crystal, case, functional, remark, result
formation of SiH2Cl* and Cl* from SiH2Cl2* on the Ni/Si-terminated NiSi(111) slab with CO preadsorbed at a surface density of 8.6 nm⁻², lateral cell area: 1.16 nm², RPBE//rev-vdW-DF2, "the surface itself rearranges; the layer rearranges into a higher form than its reference, and a lower one may exist; the barrier may be too high, as the path starts above the reactants' lowest state", reverse activation barrier from the separately adsorbed products 3.65 eV
fluorine-passivated α-Al2O3(0001) with 10.2 fluorine atoms per nm², "reaction Al* + F* + CH3COOH(g) → Al(CH3COO)* + HF(g) at a top Al atom (originally bonded to 3 F and 3 O), rebuilt surface, 1.37 nm² simulation cell", r2SCAN+rVV10, "not checked against measurements; the surface has many rebuilt forms, and lower ones may exist", reaction energy of the ligand's uptake -1.36 eV
polar orthorhombic (Pca21) ZrO2, "(011) film at +2% biaxial strain, uniform polarization reversal with oxygen crossing the cation planes, through Pbcm", DFT (LDA), the same calculation in r2SCAN+rVV10 missed its lab check; real films switch at far lower fields, intrinsic coercive field from the path's steepest slope (forward) 14.1 MV/cm; intrinsic coercive field from the path's steepest slope (backward) 14.1 MV/cm
reaction Mo(C6H6)2* → Mo(cyclo[CCHCHCHCHCH])(C6H6)* + H* on Mo(321) precovered with 10.8 H per nm², lateral cell area: 1.67 nm², harmonic transition-state theory on RPBE//rev-vdW-DF2, "may be too fast, as any rise to the separated fragments isn't counted", "log10 of the reaction probability per collision from the gas (300 °C, if the layer doesn't block it) -8.9"